First-principles data

When cubic HfHgCu₄ [F4̄3m, cubic] is calculated with PBEsol, the lowest zone-centre optic mode frequency (negative when imaginary) is 107.7 1/cm.
When orthorhombic TaWMo₂As₄ [Amm2, orthorhombic] (same cell size and shape as TaWMo₂P₄) is calculated with TPSS, the density of states N(E) averaged over approximately E_F ± 0.2 eV is 0.370 states/eV per atom.
When Pt2AgAu5 [I4/mmm] (-3% uniaxial strain along [110]) is calculated with r2SCAN, the volume per atom is 16.8 Å³/atom.
When hexagonal LuYPd₄Al₂ [P6̄m2, hexagonal] is calculated with PET-OMat-S (machine-learned potential), the bulk modulus B is 105 GPa.